{"compound": "orthorhombic LaSb2", "space_group": "Cmcm, No. 63", "system": "biaxially strained by -0.5% in the (001) plane", "method": "PBEsol", "volume per atom [Å^3/atom]": 28.2}